| Formula | Space group | Case | Theory | net spin magnetisation per cell [μB] | Maximum atom-resolved spin moment [μB] |
|---|---|---|---|---|---|
| β-CaB₂H₈ | P4₂/m, tetragonal | neutral Ca vacancy, supercell size: 44 atoms | r²SCAN | 2 | 0.200 |